DFT results

formula & space group & system & method & remark & total magnetic moment per atom [Bohr magnetons per atom] \\
\hline
hexagonal La$_3$MnGa$_3$Ge$_2$ & P-62m & (10-10) slab, d$_{slab}$ = 6.2 Å & PBEsol & not the ground state & 0.33 \\
tetragonal CrFe$_3$Ir$_4$ & I4/mmm & (100) slab, d$_{slab}$ = 7.5 Å & PBEsol & doubtful & 0.72 \\
triclinic NiTa$_2$F$_{12}$ & P-1 & isolated sheet, 1 monolayer & LDA+U & - & 0.13 \\
MgIn2Ru3Co6C3 & C2/m & - & PBEsol & - & 0.24 \\
tetragonal VO & P4/nmm & (001) slab, d$_{slab}$ = 4.5 Å & HSE06 & - & 1.45 \\
Fe2Pt3 & Fdd2 & (010) surface, 6.5 Å film & PBEsol & - & 1.46 \\
GdAlO$_3$ perovskite & Pnma & - & r2SCAN & - & 1.40 \\
In₂CrTeO₈(010) & Cmmm, no. 65 & thickness t = 10.3 Å & r2SCAN & - & 0.17 \\
monoclinic Co$_2$Rh$_3$PtNi$_2$ & Cm & - & PBEsol & - & 0.80 \\
orthorhombic HfTa$_5$Mn$_6$ & Cmmm & (010) slab, d$_{slab}$ = 12.9 Å & PBEsol & - & 0.23 \\
monoclinic CoC$_4$N$_2$H$_8$O$_4$ & C2/m & isolated sheet, 1 monolayer & HISS & - & 0.16 \\
Pt2NiZn & I4/mmm & (100) surface, 5.8 Å film & PBEsol & - & 0.18 \\